Calculated properties

Si, substitutional S paired with an interstitial N atom, charge 0, spin 1/2, about Cs symmetry, nucleus: Si with 4 Si at 2.36 to 2.37 Å, 3.8 Å from the atom with the most spin, mean of 2 alike
functional: hybrid DFT (HSE06)
remark: the cell is far too small for this state; the isotropic part lacks core polarization
²⁹Si A-tensor principal component of least magnitude: -20.8 MHz
²⁹Si principal hyperfine coupling constant (intermediate in magnitude): -22.0 MHz
²⁹Si A-tensor eigenvalue of greatest magnitude: -24.3 MHz

4H-SiC (P63mc), Cl on C's site next to vanadium (V, which isn't a vacancy) on Si's site, 4H polytype, charge +3, spin 1/2, on the quasi-cubic site of C and the quasi-cubic site of Si, about Cs symmetry, nucleus: Si with 4 C at 1.85 to 1.94 Å and 1 V at 2.62 Å, 2.62 Å from the atom with the most spin, mean of 2 alike
functional: hybrid DFT (HSE06)
remark: the isotropic part lacks core polarization
²⁹Si A-tensor principal component of least magnitude: -24.1 MHz
²⁹Si principal hyperfine coupling constant (intermediate in magnitude): -25.1 MHz
²⁹Si A-tensor eigenvalue of greatest magnitude: -27.7 MHz